Simulation summary

- ordered SnS₀.₅Se₀.₅, nanosheet: PBE EA 3.3 eV
- tetragonal HfO₉Sr₃Ti₂ in P4/mmm, +6.75% [100]/[001] shear strain: HSEsol (remark: doubtful: the cell may not be fully relaxed) calculated minimum direct band gap 3.314 eV
- tetragonal AgAlCoTi in P4mm, -3.6% biaxial strain parallel to (001): MACE-MPA-0 (machine-learned potential) cell volume per atom 14 Å3/atom
- rhombohedral CdMnO₆Ti₂ in R3, +1.5% biaxial strain parallel to (0001): PBE lattice constant a 5.304 Å, unit-cell edge length c 14.42 Å, density 5.091 g/cm^3, mean NN distance 1.956 Å, shortest Mn–neighbor distance in the first coordination shell 2.119 Å, largest Mn–ligand distance in the first coordination shell 2.303 Å
- tetragonal ordered W₀.₅Mo₀.₅Si₂ in I4₁/amd: MACE-MPA-0 (machine-learned potential) (remark: without LO-TO splitting) highest optical phonon frequency at Γ 403 1/cm
- Hf2NbTiO8 in P-4m2: PBE cell volume per atom 11 Å3/atom
- tetragonal tungsten digermanide (WGe₂) in I4/mmm: PBEsol ΔH_f 0.0 eV per atom
- rhombohedral ordered Mg₀.₅Cd₀.₅GeO₂ in R3m: vdW-DF-C09 conduction-band effective mass 0.54 m0
- hexagonal gallium telluride (GaTe) in P6₃/mmc: LDA ΔH_f -0.1 eV per atom; vs lab value: GaTe (C2/m): formation enthalpy = -78 kJ/mol (298 K, calorimetry)
- alpha-W2C in P-3m1, -1.6% biaxial strain in the (0001) plane: PBEsol softest optical mode frequency at q = 0 (negative if unstable) 126.1 1/cm
- tetragonal Ir₄PtRuSi₆ in I4̄2m: LDA density 11.07 g/cm^3, mean NN distance 2.445 Å, average nearest-neighbor distance at the 8-coordinate Ir site 2.490 Å
- rhombohedral AuGe₂In₂Pt in R3̄m: PBE average DOS within approximately ±0.2 eV of the Fermi level 0.398 states/eV per atom